Compound, Symmetry, Theory, Computed band-gap energy [eV], experiment
Lu2Cd2O5, Cmcm, HSE06, 3.2, -
ScHfBr4F2, P-1, HSE06, 0.4, -
thorium nitride bromide, P4/nmm, HSE06, 3.7, -
MgCdF4, I41/a, HSE06, 6.8, -
ordered ZnTe0.5S0.5, Pmc21, r2SCAN+rVV10, 1.6, ZnTe0.5S0.5 (alloy): band gap 2.36 eV
wadeite-type K2TiSi3O9, -, r2SCANh, 4.8, -
CeCrF6, I4/m, r2SCAN, 1.1, -
MgVF4, I41md, r2SCAN+U, 2.9, -